Calculated properties

clean InP(111)A-2×2, reaction Si2H6(g) → SiH3* + SiH3* (dissociative adsorption; SiH3 goes to the In atom and SiH3 to the P atom) at two bonded surface atoms (bare In and bare P), 1.80 nm² cell; r2SCAN+rVV10 (remark: not checked against measurements); adsorption energy before reaction (negative if bound) -0.40 eV; reaction energy (from the separated reactants to the product) -0.51 eV
hydroxylated α-cristobalite SiO₂(101) with 4.9 single silanols per nm², reaction O-Y(MeCp)2* + O3 → O-Y(MeCp)(MeCpO3)* (oxidant's insertion; following O-H* + Y(MeCp)3 → O-Y(MeCp)2* + MeCpH; the grafted Y is bonded to one O and one OH of the surface), 1.63 nm² supercell; rev-vdW-DF2//r2SCAN+rVV10 (remark: not checked against measurements; an electron probably moves on adsorption; its electronic state is in doubt; the surface has already gained unpaired spins); adsorption energy before reaction (negative if bound) -0.78 eV
H-terminated Ge(111) (one H per surface Ge atom), etch step (*Ge)GeF3 + H2O(g) → *GeH + GeF3(OH)(g) (H2O breaking the last Ge-Ge back bond), cell area 1.25 nm²; rev-vdW-DF2//r2SCAN+rVV10 (remark: not checked against measurements); adsorption energy before reaction (negative if bound) -0.30 eV; reaction energy (from the separated reactants to the separated products) 0.76 eV; reaction energy (from the separated reactants to the adsorbed products, before desorption) 0.53 eV; desorption energy of the gaseous product 0.23 eV
uncovered (110) surface of TiO₂ in the rutile structure, ligand transfer O* + COF2 → O-COF* + F*, which hands F to a top Ti atom (originally bonded to 5 O), 1.15 nm² supercell; RPBE//r2SCAN+rVV10 (remark: not checked against measurements; sensitive to the slab's thickness); adsorption energy before reaction (negative if bound) 0.00 eV; reaction energy (from the separated reactants to the product) -1.28 eV
otherwise H-covered diamond(001)-2×1, reaction H(g) + SiH3* → SiH2* + H2(g) (abstraction by a radical) at a surface C atom, a neighbouring C bears H, 1.01 nm² cell; HSE06-D3(BJ)//r2SCAN+rVV10 (remark: not checked against measurements); adsorption energy before reaction (negative if bound) 0.00 eV; reaction energy (from the separated reactants to the separated products) -0.60 eV; reaction energy (from the separated reactants to the adsorbed products, before desorption) -0.67 eV; desorption energy of the gaseous product 0.07 eV
bare α-Al2O3(0001), reaction WCl5 → WCl4* + Cl* (dissociative adsorption), 1.37 nm² cell; RPBE//r2SCAN+rVV10 (remark: not checked against measurements; includes a rearrangement of the surface); adsorption energy before reaction (negative if bound) -1.92 eV
aminated monoclinic HfO2(001), with 3.8 bridging NH2 and 3.8 bridging OH per nm², reaction N-H* + ZnEt2 → N-ZnEt* + C2H6 (first ligand exchange), 1.06 nm² cell; r2SCAN+rVV10 (remark: not checked against measurements); adsorption energy before reaction (negative if bound) -1.15 eV; reaction energy (from the separated reactants to the separated products) -1.04 eV; reaction energy (from the separated reactants to the separated products, at the best site found) -1.19 eV; reaction energy (from the separated reactants to the adsorbed products, before desorption) -1.21 eV; desorption energy of the gaseous product 0.17 eV
fluorinated m-ZrO₂(1̄11), F areal density 18.0 × 10¹⁴ cm⁻², ligand transfer F* + SOCl2 → Cl* + SOFCl, which hands Cl to a top Zr atom (originally bonded to 5 F and 3 O), 1.33 nm² supercell; HSE06-D3(BJ)//r2SCAN+rVV10 (remark: not checked against measurements; the starting site has a lower form; the surface is metastable, as it has a lower form); adsorption energy before reaction (negative if bound) -0.87 eV
LiF(100), ligand transfer F* + B(CH3)3 → CH3* + BF(CH3)2, which hands CH3 to a top Li atom (originally bonded to 5 F), 1.18 nm² supercell; ωB97M-V//r2SCAN+rVV10 (remark: not checked against measurements); adsorption energy before reaction (negative if bound) -0.41 eV
H/Ge(001)-(2×1), H-covered everywhere but the reaction site, reaction Si2H6(g) → SiH3* + SiH3* (dissociative adsorption; SiH3 goes to the Ge atom and SiH3 to the Ga atom) at the two atoms of one dimer (bare Ge and bare Ga), 2.56 nm² supercell; r2SCAN+rVV10 (remark: not checked against measurements); adsorption energy before reaction (negative if bound) -0.44 eV; reaction energy (from the separated reactants to the product) -1.14 eV
β-Si3N4(0001) with 6.0 NH2 and 6.0 NH per nm², reaction N-Al(NH2)(OiPr)* + NH3 → N-Al(NH2)2* + iPrOH (co-reactant's ligand exchange; following N-H* + AlMe2(OiPr) → N-AlMe(OiPr)* + CH4 and then N-AlMe(OiPr)* + NH3 → N-Al(NH2)(OiPr)* + CH4; the grafted Al is bonded to one N and two NH2 of the surface), 1.50 nm² cell; RPBE//r2SCAN+rVV10 (remark: not checked against measurements; includes a rearrangement of the surface; other bonds change too); adsorption energy before reaction (negative if bound) -0.82 eV
MgF₂(110), ligand transfer F* + In(CH3)3 → CH3* + InF(CH3)2, which hands CH3 to a top Mg atom (originally bonded to 5 F), 1.58 nm² supercell; r2SCAN+rVV10 (remark: not checked against measurements); adsorption energy before reaction (negative if bound) -1.28 eV
otherwise H-covered 4H-SiC(11-20), reaction H(g) + SiH2Cl* → SiH2* + HCl(g) (abstraction by a radical) at a surface Si atom, a neighbouring C bears H, 1.07 nm² cell; HSE06-D3(BJ)//r2SCAN+rVV10 (remark: not checked against measurements; the reference surface relaxed to a lower form); adsorption energy before reaction (negative if bound) -0.01 eV; reaction energy (from the separated reactants to the separated products) 0.07 eV
Cl-covered Si₀.₅Ge₀.₅(100) surface (2×1, 1 Cl on each dimer atom), etch step (*Ge)(*Si)GeCl2 + H(g) → (*Si)GeHCl2 + *Ge• (H• breaking the Ge-Ge back bond; once the site has reacted with 1 Cl2), at a site with one Ge that starts bonded to Cl at 2.18, Cl at 2.27, Si at 2.44 and Ge at 2.52 Å, whose 2.52 Å bond breaks, 1.22 nm² cell; RPBE//r2SCAN+rVV10 (remark: not checked against measurements; includes the strain of a crowded layer; one random arrangement of the alloy); adsorption energy before reaction (negative if bound) 0.07 eV; reaction energy (from the separated reactants to the product, at the best site found) -1.62 eV
clean wurtzite ZnO(101̄0) surface, reaction AlMe2(OiPr) → AlMe(OiPr)* + Me* (dissociative adsorption), 1.34 nm² supercell; rev-vdW-DF2//r2SCAN+rVV10 (remark: not checked against measurements); adsorption energy before reaction (negative if bound) -2.80 eV; reaction energy (from the separated reactants to the product) -3.30 eV
GaN(0001) with co-adsorbed H on surrounding sites, reaction H2O(g) + Cl* → OH* + HCl(g) (exchange with a surface group; the molecule's H atom bonds to the surface group's Cl atom, and the rest of the molecule stays on the surface) at a surface Ga atom, θ_H = 0.75 ML, neighbouring Ga site occupied by H, cell area 1.05 nm²; r2SCAN+rVV10 (remark: not checked against measurements); adsorption energy before reaction (negative if bound) -1.64 eV; reaction energy (from the separated reactants to the separated products) 0.83 eV
hydroxylated In₂O₃ (bixbyite) (111), 3.4 bridging OH/nm^2, reaction OH* + phenol → OPh* + H2O (surface group's replacement), 1.78 nm² supercell; RPBE//r2SCAN+rVV10 (remark: not checked against measurements); adsorption energy before reaction (negative if bound) 0.14 eV; reaction energy (from the separated reactants to the separated products, at the best site found) 0.47 eV
Si(111) with one Cl on each top Si atom, etch step (*Si)2SiCl2 + Cl(g) → (*Si)SiCl3 + *Si• (Cl• breaking the Si-Si back bond; once the site has reacted with 1 Cl2), 1.15 nm² supercell; HSE06-D3(BJ)//r2SCAN+rVV10 with a CCSD(T) cluster correction (remark: not checked against measurements; an adsorbed atom starts beneath the surface; includes the strain of a crowded layer; without the halogen atom's spin-orbit coupling); adsorption energy before reaction (negative if bound) -0.12 eV
pristine (110) facet of GaP, reaction GaCl3(g) → GaCl2* + Cl* (dissociative adsorption; GaCl2 goes to the P atom and Cl to the Ga atom) at two bonded surface atoms (bare Ga and bare P), cell area 1.25 nm²; HSE06-D3(BJ)//r2SCAN+rVV10 (remark: not checked against measurements); adsorption energy before reaction (negative if bound) -2.67 eV; reaction energy (from the separated reactants to the product) -2.10 eV
amorphous HfOF2, ligand transfer F* + Sn(acac)2 → acac* + SnF(acac), which hands acac to a top Hf atom (originally bonded to 6 F), 1.39 nm² cell; ωB97M-V//r2SCAN+rVV10 (remark: not checked against measurements; one site of one small amorphous model); adsorption energy before reaction (negative if bound) -1.42 eV; reaction energy (from the separated reactants to the separated products) -0.89 eV; reaction energy (from the separated reactants to the adsorbed products, before desorption) -1.86 eV; desorption energy of the gaseous product 0.97 eV
H/Ge(001)-(2×1), H-covered everywhere but the reaction site, reaction SiH3Cl(g) → SiH2Cl* + H* (dissociative adsorption; SiH2Cl goes to the Ge atom and H to the Sn atom) at the two atoms of one dimer (bare Ge and bare Sn), 2.56 nm² supercell; HSE06-D3(BJ)//r2SCAN+rVV10 (remark: not checked against measurements); adsorption energy before reaction (negative if bound) -0.59 eV; reaction energy (from the separated reactants to the product) -1.52 eV
surface-fluorinated bixbyite Y₂O₃(111) (F coverage: 3.1 atoms/nm²), ligand transfer F* + SiHCl(CH3)2 → Cl* + SiHF(CH3)2, which hands Cl to a top Y atom (originally bonded to 3 O and 3 F), 1.94 nm² supercell; rev-vdW-DF2//r2SCAN+rVV10 (remark: not checked against measurements; the reagent may bind far more strongly at the surface's O); adsorption energy before reaction (negative if bound) -0.54 eV
Ru(0001)-(2×2)-O surface (0.25 ML, hcp sites), reaction Si2Cl6 → SiCl3* + SiCl3* (dissociative adsorption; SiCl3 = trichlorosilyl), 1.01 nm² supercell; r2SCAN+rVV10 (remark: not checked against measurements; a more strongly bound state lies off this path); adsorption energy before reaction (negative if bound) -1.73 eV
α-AlF₃ (011̄2) surface with one additional AlF₃ unit on it, ligand transfer F* + B(CH3)3 → CH3* + BF(CH3)2, which hands CH3 to the added Al atom (originally bonded to 5 F), 1.92 nm² supercell; HSE06-D3(BJ)//r2SCAN+rVV10 (remark: not checked against measurements); adsorption energy before reaction (negative if bound) -0.62 eV; reaction energy (from the separated reactants to the adsorbed products, before desorption) -0.06 eV; reaction energy (from the separated reactants to the separated products, in the surface's lowest form found) 0.16 eV